First-principles data

Compound; Space group; Case; Method; Remark; Result
Mg/Ta co-substituted wurtzite AlN with cation-site fractions of 8.33% Mg and 4.17% Ta; -; cell and ions relaxed to zero stress, single Al42Mg4Ta2N48 SQS cell; PBEsol; the same calculation in r2SCAN+rVV10 missed its lab check; "ε∞,⊥ 4.76; high-frequency dielectric constant parallel to the c axis 5.02"
a (111) superlattice of perovskite SrTiO3 and BaTiO3; -; 3 and 1 cation planes in turn, stress-free, space group Cm, pseudocubic axes a ≤ b ≤ c; PBEsol on r²SCAN+rVV10 geometries; not checked against measurements; "average Born effective charge of Ti along the a axis 7.00 e; avg. Ti Born effective charge (BEC, bb component) 6.93 e; average c-axis Born charge of titanium 6.90 e; average Born effective charge of O along the a axis -3.20 e; avg. O Born effective charge (BEC, bb component) -3.18 e; average c-axis Born charge of oxygen -3.17 e"
monoclinic Ga2O3; -; C-for-O substitution, charge -2, on the O site with 4 Ga at 1.87 to 2.07 Å, atom: O with 4 Ga at 1.81 to 2.32 Å, 2.8 Å from the defect; r2SCAN; -; "ground-state partial charge on oxygen from Bader analysis -1.32 e; shift in the QTAIM atomic charge of O from its value in the defect-free crystal -0.01 e"
wurtzite Al0.75Sc0.25N with Be on 4.17% of the cation sites and O on 4.17% of the anion sites; -; stress-free, one quasi-random Al34Sc12Be2N46O2 cell; HSE06; -; open-circuit LA velocity along c, vL^D 9.32 km/s
SiO2 (amorphous, Si-CH3 surface density 4.1/nm²); -; (dimethylamino)trimethylsilane adsorbed, 1.45 nm² periodic slab model; optB88-vdW//r²SCAN+rVV10; "not checked against measurements; one patch of a glass that a learned potential made; the slab may have a lower form"; molecular ΔE_ads (negative for binding) -0.85 eV
reaction SiI* → I* + Si* on Si-terminated ZrSi2(021) (axes c < a < b); -; -; harmonic transition-state theory on optB88-vdW//rev-vdW-DF2; the same calculation in rev-vdW-DF2 missed its lab check on barriers; "log10 of the forward rate constant in s⁻¹ at 200 °C 8.3; log10 of the forward rate constant in s⁻¹ at 300 °C 9.0; log10 of the forward rate constant in s⁻¹ at 400 °C 9.5; log10(k_rev/s⁻¹) at 300 °C, per site at unit coverages 3.9"
zinc blende GaP; F-43m, No. 216; Ga interstitial, charge 0, spin 1/2, about Cs symmetry, nucleus: P with 5 Ga at 2.37 to 2.62 Å, 2.43 Å from the atom with the most spin, mean of 2 alike; DD-PBE0 on HSE06 geometries; "this charge is never the stable one; the state is in doubt; the isotropic part lacks core polarization"; "isotropic hfcc a(³¹P) 186 MHz; axial hyperfine parameter b of phosphorus-31 (with A∥ = a + 2b) 8.36 MHz"
organosilicate glass (SiCOH) with two methyl groups to three Si (modelled as Si27C18O45H54); -; reaction Si-CH3 + HCl → Si-Cl + CH4 of one molecule with one Si-CH3 bond, mean over 3 typical bonds; r²SCAN+rVV10; "barely checked against measurements; the glass is a bond-switching model; probably about 0.2 eV too low, to judge by coupled cluster on molecules"; "barrier height ΔE‡ relative to the infinitely separated molecule and glass 1.62 eV; Ea (from the molecule's lowest state next to the bond) 1.84 eV"
reaction Ru(PhEt)(chd)* → Ru(chd)* + PhEt* on Ru(0001); -; PhEt: ethylbenzene, chd: 1,3-cyclohexadiene; RPBE//rev-vdW-DF2; "the path may rise further; only an estimate, as no saddle converged; the reactant is unbound in this method, so this means little"; intrinsic activation energy of the surface step, from the adsorbed reactant 1.72 eV
clean molybdenum (110) surface; -; "reaction [C4H9S]* + GaCl3 → Cl* + [C4H9S]GaCl2* at a full inhibitor layer of butanethiol (bound by BuSH → C4H9S* + ½ H2; 5.9 per nm²), surface cell area 1.54 nm², p = 10 Pa"; transition-state theory on rev-vdW-DF2//r²SCAN+rVV10; "not checked against measurements; from a constrained structure, not a true saddle; the top may be a constrained point on the way into the layer; with estimated vibrations"; "Arrhenius activation energy of the reaction from the adsorbed state at 250 °C 1.79 eV; log10 of the forward rate constant from the adsorbed state (s⁻¹) at 250 °C -5.2; base-10 logarithm of the reverse rate coefficient in s⁻¹ at 250 °C -9.0; base-10 logarithm of the reactive sticking coefficient, 250 °C -19.2"
amorphous oxide with a metal composition of In:Ga:Zn = 1:3:2; -; O atom (neighbours Ga at 1.87 Å (which has 4 O), Zn at 1.90 Å (4 O), Zn at 1.96 Å (4 O), Zn at 1.98 Å (4 O)), quenched sample no. 1, free of defects; r²SCAN ΔSCF; "not checked against measurements; a learned potential made the glass"; ΔEB(O 1s) with respect to the pristine-film O average 0.05 eV
SeCl2⁻ formation by electron attachment to gas-phase SeCl3 with loss of a neutral chlorine atom; -; -; r²SCAN-D4//ωB97X-D3(BJ); not checked against measurements; 0 K thermochemical limit for the reaction -1.12 eV